Simulation summary

formula	symmetry	case	functional	remark	surface energy [J/m^2]
Ca4N2BrI	R-3m	(11-20) surface, 3.7 Å film	rev-vdW-DF2	doubtful: it includes the strain energy of another functional's geometry	0.63